Simulation summary

- m-HfO2(-111), initially bare, θ(HBr) = 6.9 nm⁻², removal of one surface atom as HfBr4(g), surface area of 1.31 nm² per cell: RPBE//r2SCAN+rVV10 (remark: not checked against measurements; a rebuilt layer, which a real surface needn't reach; an upper bound) removal energy (at the easiest site found, with any ligands taken from the surface) 0.50 eV
- Cl/Si0.5Ge0.5(100)-(2×1) (one Cl per dimer atom) + 3.3 O(ads) per nm², removal of one surface atom as SiCl(g), surface area of 1.23 nm² per cell: r2SCAN+rVV10 (remark: not checked against measurements; a rebuilt layer, which a real surface needn't reach; an upper bound; one random arrangement of the alloy) removal energy (at the easiest site found, with any ligands taken from the surface) 5.78 eV